Simulation summary

Calculations on an intermediate in the gas-phase ligand-exchange reaction ReF6 + BH3 → ReHF5 + BH2F (doublet, with both the old and the new bonds) with ωB97X-D3(BJ) yield a rhenium–fluorine distance for the bond that the reaction cleaves of 2.11 Å, a rhenium-fluorine bond order from Mayer analysis for the bond that the reaction breaks of 0.41, a boron–hydrogen distance for the bond that the reaction cleaves of 1.37 Å, a boron-hydrogen bond order from Mayer analysis for the bond that the reaction breaks of 0.39, a d(Re–H) for the bond formed by the reaction of 1.76 Å and a MBO(Re–H) for the bond formed during the reaction of 0.56.